Calculated properties

TPSS gives Zn3TlPAs2 (space group P-6m2) (+1% biaxial strain in the (0001) plane) a density of states within about 0.2 eV of the Fermi level of 0.522 states/eV per atom.
r²SCAN predicts that InVO3 (space group R32) has a density of states within about 0.2 eV of the Fermi level of 0.136 states/eV per atom, a spin polarisation near the Fermi level of 99.99 % and a largest spin moment on one atom of 1.557 μB.
PBE predicts that tetragonal MoSiAs (space group P4/nmm, No. 129) (lattice fixed to that of NbSiAs) has a density of states within about 0.2 eV of the Fermi level of 0.627 states/eV per atom.
PBEsol predicts that orthorhombic VNbO4 (space group Cmmm, No. 65) ((001)-plane biaxial strain: +1%, cell clamped out of plane) has a density of states within about 0.2 eV of the Fermi level of 0.536 states/eV per atom, a spin polarisation near the Fermi level of 82.46 %, a largest spin moment on one atom of 1.500 μB, an energy relative to the unstrained cell of 3.085 meV/atom and a mean in-plane stress, positive in tension of 4.843 GPa.
PBE gives tetragonal HfCoNiSi2 (space group I-4m2, No. 119) a density of states within about 0.2 eV of the Fermi level of 0.612 states/eV per atom, a spin polarisation near the Fermi level of 6.36 % and a largest spin moment on one atom of 0.449 μB.
LDA gives hexagonal CoFe (space group P-6m2, No. 187) (remark: doubtful) a density of states within about 0.2 eV of the Fermi level of 1.852 states/eV per atom and a mean Fermi velocity of 2.433 10⁵ m/s.
LDA gives delta-TiN (ε_biax = +3% in the (110) plane) a density of states within about 0.2 eV of the Fermi level of 0.419 states/eV per atom, a mean Fermi velocity of 6.975 10⁵ m/s, an energy relative to the unstrained cell of 31.28 meV/atom and a mean in-plane stress, positive in tension of 17.51 GPa.
PBEsol predicts that trigonal Hf2ZrMoN4 (space group P3m1, No. 156) has a density of states within about 0.2 eV of the Fermi level of 0.396 states/eV per atom.
PBE predicts that orthorhombic Fe3Ni3Si2 (space group Pmmm, No. 47) has a density of states within about 0.2 eV of the Fermi level of 0.645 states/eV per atom, a spin polarisation near the Fermi level of -53.11 % and a largest spin moment on one atom of 2.118 μB.
r2SCAN+D3(BJ) predicts that trigonal NbWSe3Te (space group P3m1, No. 156) (+2% strain along the [1-100] axis, no transverse cell relaxation) has a density of states within about 0.2 eV of the Fermi level of 0.525 states/eV per atom, an energy relative to the unstrained cell of 4.201 meV/atom and a uniaxial stress, positive in tension of 3.084 GPa.
LAK gives rhombohedral TaWC2 (space group R-3m, No. 166) a density of states within about 0.2 eV of the Fermi level of 0.353 states/eV per atom and a mean Fermi velocity of 7.923 10⁵ m/s.
optB88-vdW gives orthorhombic TaSi2C3 (space group Imm2, No. 44) (ε_biax = +1% in the (001) plane) a density of states within about 0.2 eV of the Fermi level of 0.225 states/eV per atom.
LDA gives an atomically thin sheet of VTe2 (uniaxial ΔL/L0 = +2.25% along the in-plane direction orthogonal to a shortest lattice vector) (remark: doubtful) a density of states within about 0.2 eV of the Fermi level of 0.722 states/eV per atom and a spin polarisation near the Fermi level of -13.59 %.
PBEsol gives tetragonal PbVO2Se (space group P4/mmm, No. 123) a density of states within about 0.2 eV of the Fermi level of 0.397 states/eV per atom and a spin polarisation near the Fermi level of 79.54 %.
revPBE gives tetragonal Fe4Co3Pt (space group P4/mmm, No. 123) a density of states within about 0.2 eV of the Fermi level of 0.925 states/eV per atom, a spin polarisation near the Fermi level of -67.55 % and a largest spin moment on one atom of 2.847 μB.
MS2 predicts that tetragonal AgNiCu2 (space group P4mm, No. 99) (remark: doubtful) has a density of states within about 0.2 eV of the Fermi level of 0.516 states/eV per atom.